formula; symmetry; functional; result
Mg2Ta2O7; P-1; r2SCAN meta-GGA; "electron–LO-phonon coupling constant αe 3.82; polaronic binding energy of a conduction electron 304 meV; m*_pol (electron) 4.6 m₀; αh 4.83; hole polaron binding energy 395 meV; mean polar LO phonon energy 76 meV"
low-temperature GeS2; Fdd2; r²SCAN+rVV10 and r²SCAN; "electron–LO-phonon coupling constant αe 1.37; polaronic binding energy of a conduction electron 49 meV; m*_pol (electron) 1.5 m₀; αh 2.84; hole polaron binding energy 104 meV; h⁺ polaron eff. mass 8.3 m₀"
RbC2N7O6; P-1; r2SCAN meta-GGA; "electron–LO-phonon coupling constant αe 16.7; αh 21.3; mean polar LO phonon energy 18 meV"
KF; Fm-3m; r2SCAN meta-GGA; "electron–LO-phonon coupling constant αe 4.53; polaronic binding energy of a conduction electron 195 meV; m*_pol (electron) 1.7 m₀; mean polar LO phonon energy 40 meV"
half-Heusler DyPtSb; -; r2SCAN meta-GGA; "electron–LO-phonon coupling constant αe 0.026; polaronic binding energy of a conduction electron 0.45 meV; m*_pol (electron) 0.051 m₀; αh 0.057; hole polaron binding energy 0.98 meV; h⁺ polaron eff. mass 0.24 m₀"
MgGa2SnN4; I-42m; r2SCAN meta-GGA; "electron–LO-phonon coupling constant αe 0.390; polaronic binding energy of a conduction electron 33 meV; m*_pol (electron) 0.18 m₀; αh 1.17; hole polaron binding energy 101 meV; h⁺ polaron eff. mass 1.6 m₀"
Ca3SnH2; Cmcm; r2SCAN meta-GGA; "electron–LO-phonon coupling constant αe 0.637; polaronic binding energy of a conduction electron 19 meV; m*_pol (electron) 0.33 m₀; αh 0.830; hole polaron binding energy 24 meV; h⁺ polaron eff. mass 0.54 m₀"
1:2 ordered perovskite Ba3ZnTa2O9; -; r2SCAN meta-GGA; "electron–LO-phonon coupling constant αe 2.73; polaronic binding energy of a conduction electron 193 meV; m*_pol (electron) 1.6 m₀; αh 3.88; hole polaron binding energy 279 meV; h⁺ polaron eff. mass 5.0 m₀"